1. H transfer from adsorbed CH3C to the Si/Ti-terminated C54-TiSi2(131) surface (unit cell with a < b < c) to give CH2C* and H*: rev-vdW-DF2 carbon-hydrogen distance in the activated complex (bond being broken) 1.66 angstrom, ν‡ (magnitude of the imaginary frequency, fixed slab) 709 1/cm, transition-state net Bader charge of the adsorbate -1.93 e, change in forward activation energy on including zero-point energy -0.13 eV